Computed values

r2SCAN-D4//ωB97X-D3(BJ) run on the gas-phase abstraction WH2Cp2 + Br → WHCp2 + HBr (remark: the same calculation in ωB97M-V missed its lab check on transition metals' reaction enthalpies; strong spin-orbit coupling is left out) finished: ΔH of reaction at 298 K = -64.1 kJ/mol
ωB97M-V//ωB97X-D3(BJ) run on SiCl₂F₂ + HF → SiClF₃ + HCl (gas-phase protonolysis) finished: ΔH of reaction at 298 K = -55.0 kJ/mol, Gibbs free energy of reaction at 100 °C and 1 bar = -54.2 kJ/mol, Gibbs free energy of reaction at 200 °C and 1 bar = -53.9 kJ/mol, Gibbs free energy of reaction at 300 °C and 1 bar = -53.6 kJ/mol, Gibbs free energy of reaction at 400 °C and 1 bar = -53.2 kJ/mol